DFT results

Within r2SCAN meta-GGA, LaCu2Al (R-3m) is found to have an imaginary part of the interband dielectric function at 3 eV of 8.3 and an imaginary part of the interband dielectric function at 5 eV of 6.7.